Simulation summary

formula; space group; system; theory; result
T′-La-438; -; In(Ni) center (site 2 of 2), sublattice concentration 1/6; HSE; "electronic DOS in a window of about ±0.4 eV centered on the Fermi energy 0.035 states/eV per atom; DOS spin polarization near EF -17.31 %; total magnetic moment per cell 4.566 μB; maximum local spin moment 1.507 μB"
Bi₂Rh₃S₂; R-3m, #166; neutral V(Bi) center (6-fold site), 28-site supercell; r²SCAN; electronic DOS in a window of about ±0.4 eV centered on the Fermi energy 0.557 states/eV per atom
Al₄CuAg; P3m1, #156; neutral Al(Cu) center, 24-site supercell; OFR2; electronic DOS in a window of about ±0.4 eV centered on the Fermi energy 0.296 states/eV per atom
Ti3AgCu4; Pmm2; neutral Ti vacancy (next to 2 Ag, 7 Cu and 3 Ti), 32-atom cell; HSE; electronic DOS in a window of about ±0.4 eV centered on the Fermi energy 0.556 states/eV per atom